At the r2SCAN-D4//ωB97X-D3(BJ) level, the electron-induced cleavage of a free SnH3(NCO) molecule into neutral SnH3, the NCO⁺ fragment ion and 2 outgoing electrons (remark: not checked against measurements) shows a thermodynamic threshold energy at 0 K of 15.46 eV.
At the RPBE//rev-vdW-DF2 level, the reaction N2H4* → 2 NH2* on Mo(110) precovered with 1.1 PhEt per nm² (1.75 nm² cell, PhEt: ethylbenzene) shows an activation barrier relative to the adsorbed reactant of 0.31 eV and an activation energy of the reverse reaction from the separately adsorbed products of 2.96 eV.
At the r²SCAN level, an O atom (bonded to 3 Ga; 3.98 Å from the defect) at an O vacancy (charge 0; the missing O was bonded to 1 In and 1 Ga; nearest metals Ga at 1.6 Å, In at 1.7 Å, Ga at 2.8 Å, Zn at 3.0 Å and Ga at 3.7 Å) in a-In–Ga–Zn–O with cation ratio In:Ga:Zn = 1:4:1 (remark: such values missed their lab check; a learned potential made the glass) shows a NQCC C_Q for ¹⁷O of 5.29 MHz and a η (EFG) of 0.23.
At the LAK on r2SCAN geometries level, an In atom (bonded to 5 O; to 6 O without the defect; 2.42 Å from the defect) at an O vacancy (charge +2; the missing O was bonded to 1 In, 1 Ga and 2 Zn; nearest metals Zn at 2.2 Å, Zn at 2.4 Å, In at 2.4 Å, Ga at 3.0 Å and In at 3.6 Å) in amorphous InGaZnO4 (a-InGaZnO4) (remark: such values missed their lab check, which had only other elements; a learned potential made the glass; includes a lasting rearrangement of the glass) shows a ¹¹⁵In nuclear quadrupole coupling constant (C_Q) of -224 MHz.